DFT results

α-cristobalite SiO2(101) with 4.9 single silanols per nm², band of the Si-O stretch of OH bonded to Hf and Si (one mode per cell) at the reacting site after the step Si-O-H* + HfCl4 → Si-O-HfCl3* + HCl (earlier: SiCl4 binds at O-H and loses Cl as HCl, then H2O replaces the grafted group's Cl with OH, releasing HCl (three times)), 1.6 nm² cell by r²SCAN+rVV10 (remark: not checked against measurements; the product may have lower forms) → IR band intensity per simulation cell (electric field along the surface normal) 71 km/mol